DFT results

compound  symmetry  system  theory  remark  result
Cu3Al  Pmmn  -3% biaxial strain in the (001) plane  DFT-PBEsol  -  mean density of states in a window of roughly ±0.2 eV centred on E_F 0.282 states/eV per atom; strain energy 18.44 meV per atom; average in-plane stress (tensile positive) -8.489 GPa
MnP-type NiSi  Pnma  +4.5% shear strain between [010] and [100]  r2SCAN+rVV10  -  mean density of states in a window of roughly ±0.2 eV centred on E_F 0.251 states/eV per atom
Nb4CN3  Pmmm  -  LAK  -  mean density of states in a window of roughly ±0.2 eV centred on E_F 0.457 states/eV per atom
AlB2-type ScB2  P6/mmm  at 6 GPa  DFT (LDA)  -  mean density of states in a window of roughly ±0.2 eV centred on E_F 0.296 states/eV per atom; mean Fermi velocity ⟨v_F⟩ 6.142 10⁵ m/s
WPb2  P6_222  -  AM05  -  mean density of states in a window of roughly ±0.2 eV centred on E_F 0.705 states/eV per atom
Li2Ag2Sn2Sb3As  Fmm2  -1.6% biaxial strain in the (100) plane  DFT-PBE  doubtful  mean density of states in a window of roughly ±0.2 eV centred on E_F 0.161 states/eV per atom
PdAuSn8  C222  -  DFT-r2SCAN  -  mean density of states in a window of roughly ±0.2 eV centred on E_F 0.370 states/eV per atom
Cs2MoZnF6  Fm-3m  -  DFT (LDA)  -  mean density of states in a window of roughly ±0.2 eV centred on E_F 0.764 states/eV per atom; DOS spin polarization near E_F 100 %; maximum local spin moment 1.855 μ_B